{"compound": "intermetallic AgCu2", "system": "(11-20)-oriented slab, thickness ≈ 8 Å, indexed as {211} in the underlying cubic cell, Pt substituted for the outermost Ag", "method": "PBEsol", "remark": "doubtful", "work function [eV]": 4.9}